Computed values

formula, space group, case, measured, method, remark, result
Sc4SeS5, Pmmm, "temperature: 300, grain: 20", -, Boltzmann equation in r²SCAN+rVV10, -, directionally averaged lattice thermal conductivity κ_L at 300 K from the r2SCAN phonon BTE 9.26 W/m·K; smallest eigenvalue of the κ_L tensor at 300 K (r2SCAN-BTE) 5.65 W/m·K; highest-to-lowest directional ratio of lattice thermal conductivity κ_l at 300 K obtained by solving the BTE with r2SCAN force constants 2.17; mean phonon Γ/ω at 300 K (r2SCAN BTE) 1.28 %; wave-like tunneling fraction of the lattice thermal conductivity at 300 K from the Boltzmann transport equation with r2SCAN 2.23 %; direction-averaged lattice thermal conductivity κ_L for 20 nm grains at 300 K from dispersion-corrected r2SCAN 3.7 W/m·K
Al10Si2P7, I-4m2, -, -, "r²SCAN, for the best-conducting or the mean polarisation", above a zero of ε1 at 0.83 eV that is too damped to count, lowest plasmon resonance energy (max-conductivity or avg. polarization) 16.93 eV
Pd3Tl2S2, R-3m, spin-orbit: if heavy, -, "Eliashberg theory (on r²SCAN's linear response, with PBEsol's spin-orbit correction)", -, "intrinsic coherence length ξ_0 (r²SCAN, SOC-corrected where applicable) 1314 nm; λ⟨ω²⟩ 94 meV²"
Si7S4, I-42m, -, -, r2SCAN meta-GGA, -, shear modulus G 30 GPa; Young's modulus E 75 GPa
Cs2Te3, Cmc21, -, -, r²SCAN+rVV10, -, net magnetic moment μ 0.00 μ_B/atom
CsLiZrS3, Cmcm, -, -, HSEsol, without LO-TO splitting, highest phonon wavenumber at q = 0 (without LO–TO splitting) 513 1/cm
SrPb4Se5, P4/mmm, -, -, HSE06 hybrid DFT, -, computed lowest direct bandgap 0.96 eV
Pb2BiCu3O7, Pmmm, (102) slab, -, r2SCAN meta-GGA, perhaps lowered by a distortion, E_surf 0.41 J/m²
Ni2Al3Ge, Pn-3m, "(111) slab, non-spin-polarized", -, r2SCAN meta-GGA, -, E_vac − E_F 4.48 eV
FeAlF5, Immm, -, -, r²SCAN+U, -, computed electronic band gap 3.80 eV
K5AlO4, P21/c, -, -, r2SCAN meta-GGA, -, formation energy per atom -1.88 eV atom⁻¹
YGa, Cmcm, -, -, r2SCAN meta-GGA, -, D_calc 5.51 g cm⁻³; energy above the lowest-energy combination of other phases -35 meV atom⁻¹; cohesive energy E_c 4.25 eV atom⁻¹; total DOS at the Fermi energy 0.54 per eV per atom
Sr4Sb2Te, I-42d, (211) slab, -, r²SCAN+rVV10, perhaps lowered by a distortion, E_surf 0.73 J/m²
Nb2CoB2, P4/mbm, -, -, r2SCAN meta-GGA, -, shear modulus G 173 GPa; Young's modulus E 424 GPa
PdPt2Al6, P-3m1, -, -, r2SCAN meta-GGA, -, "spectral width of the transparent region above the lowest plasmon frequency 0.00 eV; hyperbolic window width ΔE 0.00 eV; C*_ab 22; color coordinate L* 94; red–green coordinate a* -6; b* color value (+ yellow, − blue) 21"
NaAlSi5, Cmc21, -, -, r²SCAN+rVV10, -, computed electronic band gap 0.15 eV
PbSnGe2Te4, R3m, "temperature: 600, bands: hse06, carriers: holes, doping: 19", -, strained cells' stresses (r²SCAN+rVV10), -, input longitudinal modulus for the AMSET calculation 65 GPa
cubic Zr3N4, -, -, density = 7.15 g/cm³ (cubic (c-Zr3N4)), r2SCAN meta-GGA, -, D_calc 7.04 g cm⁻³; energy above the lowest-energy combination of other phases 61 meV atom⁻¹; cohesive energy E_c 6.91 eV atom⁻¹
YBiO3, R3c, -, -, r2SCAN meta-GGA, -, volume per atom 15.9 Å³/atom
BeIrSbS2, Pca21, "wavelength: 430, thickness: 500, diameter: 20, bias: 1.2, gap: HSE06, bands: semilocal", -, "HSE06, with r²SCAN's spin-orbit correction", -, computed absorber energy bandgap (E_g) in the photodiode 2.33 eV
Mg2ZnS3, Cc, -, -, r2SCAN meta-GGA, -, formation energy per atom -1.42 eV atom⁻¹
Mg2HgZnSb4, P21, "temperature: 600, bands: hse06, carriers: electrons, doping: 19", -, strained cells' stresses (r²SCAN), -, input longitudinal modulus for the AMSET calculation 72 GPa
NbMoSi4P8, Pm, (001) slab, -, r²SCAN+D4, -, E_surf 0.15 J/m²
Er2O2S, P-3m1, -, -, HSE06 hybrid DFT, 4f levels left out, computed lowest direct bandgap 4.29 eV